[r2SCAN] ordered LaGa2.5Al1.5 [Ibam]: nearest neighbours (Ga–Al) = 2.51 Å, nearest neighbours (Ga–Ga) = 2.61 Å, nearest neighbours (La–Ga) = 3.30 Å
[r2SCAN] TiNi3Zn2 [P-3m1]: volume = 12.1 Å³ per atom
[r2SCAN] Ti2MnIr2CuAl2 [P-4m2]: permittivity at 633 nm (ε1) = 17, permittivity at 633 nm (ε2) = 21
[r2SCAN] RbGaH2 [Pnma]: elastic constant (C44) = 13.4 GPa, elastic constant (C55) = 13.5 GPa, elastic constant (C66) = 11.5 GPa